Q³ α-cristobalite SiO$_{2}$(101) surface (4.9 SiOH nm⁻²), band of the Hf-O stretch of O bonded to Hf and Zr (mixed with the Zr-O stretch of O bonded to Hf and Zr; one mode per cell) at the reacting site after the step Zr-O-H* + HfCl4 → Zr-O-HfCl3* + HCl (earlier: ZrCl4 binds at O-H and loses Cl as HCl, then H2O replaces the grafted group's Cl with OH, releasing HCl (three times)), lateral cell size 1.6 nm² / rev-vdW-DF2 (remark: such values missed their lab check in r2SCAN+rVV10; the product may have lower forms; less sure, as it couples to atoms that were held) / harmonic wavenumber: 606 cm-1